First-principles data

nonpolar orthorhombic Pbcn polymorph of Hf₀.₅Zr₀.₅O₂ in which La occupies 6.25% of the metal positions and Cl occupies 3.12% of the anion positions, stress-free, one quasi-random Hf15Zr15La2O62Cl2 cell; r²SCAN+rVV10 (remark: not checked against measurements); shortest edge of the pseudocubic cell: 5.047 Å; middle edge of the pseudocubic cell: 5.241 Å; longest edge of the pseudocubic cell: 5.625 Å
P21/c monoclinic phase of Hf₀.₅Zr₀.₅O₂ with Y dopants on 12.5% of cation sites and Mo co-dopants on 6.25%, stress-free, one quasi-random Hf13Zr13Y4Mo2O64 cell; r²SCAN (remark: not checked against measurements); shortest edge of the pseudocubic cell: 5.162 Å; middle edge of the pseudocubic cell: 5.225 Å; longest edge of the pseudocubic cell: 5.336 Å
nitrogen-doped HfO₂, monoclinic P21/c polymorph, 3.12% anion-site substitution, 1.56% of O sites vacant as compensation, clamped to the polar phase's (001) plane at 0% biaxial strain, in its own lowest orientation, Hf32O61N2 cell; LDA (remark: not checked against measurements); shortest edge of the pseudocubic cell: 4.980 Å; middle edge of the pseudocubic cell: 5.178 Å; longest edge of the pseudocubic cell: 5.224 Å
antipolar orthorhombic Pbca HfO₂ with cation fractions of 6.25% yttrium and 6.25% tantalum, clamped to the polar phase's (001) plane at -2% biaxial strain, in its own lowest orientation, one quasi-random Hf28Y2Ta2O64 cell; r²SCAN+rVV10 (remark: not checked against measurements); shortest edge of the pseudocubic cell: 4.929 Å; middle edge of the pseudocubic cell: 5.134 Å; longest edge of the pseudocubic cell: 5.231 Å
antipolar orthorhombic Pbca HfO₂ with cation fractions of 3.12% lanthanum and 3.12% vanadium, stress-free, one quasi-random Hf30LaVO64 cell; PBEsol (remark: not checked against measurements); shortest edge of the pseudocubic cell: 5.002 Å; middle edge of the pseudocubic cell: 5.058 Å; longest edge of the pseudocubic cell: 5.223 Å
vacancy-compensated Sr-doped Pca2₁ Hf₀.₅Zr₀.₅O₂, Sr on 6.25% of cation sites and vacancies on 3.12% of O sites, clamped to the polar phase's (001) plane at +2% biaxial strain, in its own lowest orientation, one quasi-random Hf15Zr15Sr2O62 cell; PBEsol (remark: not checked against measurements); shortest edge of the pseudocubic cell: 4.991 Å; middle edge of the pseudocubic cell: 5.141 Å; longest edge of the pseudocubic cell: 5.371 Å
antipolar Hf₀.₅Zr₀.₅O₂, orthorhombic, SG 61 (Pbca), clamped to the polar phase's (101) plane at +3% biaxial strain, in its own lowest orientation, one quasi-random Hf16Zr16O64 cell; r²SCAN (remark: not checked against measurements); shortest edge of the pseudocubic cell: 5.119 Å; middle edge of the pseudocubic cell: 5.168 Å; longest edge of the pseudocubic cell: 5.202 Å
monoclinic P21/c ZrO₂ with 12.5% cation-site Ga doping and 3.12% of O sites vacant for charge compensation, clamped to the polar phase's (111) plane at 0% biaxial strain, in its own lowest orientation, one quasi-random Zr28Ga4O62 cell; LDA (remark: not checked against measurements; the monoclinic phase is strongly distorted); shortest edge of the pseudocubic cell: 5.030 Å; middle edge of the pseudocubic cell: 5.119 Å; longest edge of the pseudocubic cell: 5.345 Å
nitrogen-doped t-Hf₀.₅Zr₀.₅O₂ (P42/nmc), anion-site dopant fraction 3.12%, compensating oxygen-vacancy fraction 1.56% of O sites, clamped to the polar phase's (111) plane at +2% biaxial strain, in its own lowest orientation, one quasi-random Hf16Zr16O61N2 cell; PBEsol (remark: not checked against measurements; the tetragonal cell is distorted, and is tetragonal only on average); shortest edge of the pseudocubic cell: 5.095 Å; middle edge of the pseudocubic cell: 5.111 Å; longest edge of the pseudocubic cell: 5.186 Å
nonpolar orthorhombic Pbcn polymorph of HfO₂ at cation fractions of 6.25% Y and 3.12% Mo, stress-free, one quasi-random Hf29Y2MoO64 cell; r²SCAN (remark: not checked against measurements); shortest edge of the pseudocubic cell: 4.925 Å; middle edge of the pseudocubic cell: 5.232 Å; longest edge of the pseudocubic cell: 5.753 Å
vacancy-compensated Gd-doped Pca2₁ HfO₂, Gd on 6.25% of cation sites and vacancies on 1.56% of O sites, clamped to the polar phase's (001) plane at 0% biaxial strain, in its own lowest orientation, one quasi-random Hf30Gd2O63 cell; PBEsol (remark: not checked against measurements); shortest edge of the pseudocubic cell: 5.036 Å; middle edge of the pseudocubic cell: 5.075 Å; longest edge of the pseudocubic cell: 5.247 Å
Lu-doped antipolar orthorhombic Pbca Hf₀.₅Zr₀.₅O₂ with 6.25% Lu on the cation sites and 1.56% charge-compensating O vacancies on the O sites, clamped to the polar phase's (001) plane at -2% biaxial strain, in its own lowest orientation, one quasi-random Hf15Zr15Lu2O63 cell; LDA (remark: not checked against measurements); shortest edge of the pseudocubic cell: 4.907 Å; middle edge of the pseudocubic cell: 5.097 Å; longest edge of the pseudocubic cell: 5.210 Å